{"compound": "Ga3Al2BN6", "space_group": "No. 8", "system": "at 2 GPa", "method": "PBEsol", "hole mass (harmonic mean over directions) [m_e]": 0.785}
{"compound": "Cd3BeS3Se", "space_group": "P3m1", "method": "PBEsol", "formation energy [eV per atom]": -0.60}